Calculated properties

Compound  Space group  Case  Method  Remark  Total magnetic moment per atom [μB/atom]
VCo4Ga3  -  (100) film, about 8 Å thick ({110} on the underlying cubic axes), with Cu for the outermost Co  DFT-r2SCAN  -  0.30
GdPdSb₂  P4/nmm  -  DFT-PBEsol  -  1.73
(110)-oriented TiIrCoSi surface  F4̄3m  10.4 Å slab  DFT-HSE06  not the ground state  0.33
MnPdNiGa  I-4m2  (100) surface, 9.5 Å film  DFT (LDA)  -  1.03
(100)-oriented PbFCl-type TbOCl surface  -  3.9 Å slab  DFT-r2SCAN  -  2.00
Cu₂MoCl₆  R3̄  2D sheet, 1-layer  DFT (LDA)  -  0.22
(112̄0)-oriented Co₃Cu surface  R3̄m  4.9 Å slab  AM05  -  1.26
(100)-oriented Co₇Cu surface  Imm2  6.1 Å slab  DFT-PBEsol  -  1.51
V2S3  R-3c  (10-11) surface, 4.6 Å film  DFT-r2SCAN  -  0.40
(001)-oriented orthorhombic YNiO₃ surface  -  7.7 Å slab  DFT-r2SCAN  -  0.20
(100)-oriented U₂SbN₂ surface  I4/mmm  3.8 Å slab  PBEsol+D3(BJ)-ATM  -  0.60
(100)-oriented YFe₄Ge₂ surface  P4₂/mnm  7.1 Å slab  DFT-HSE06  -  1.58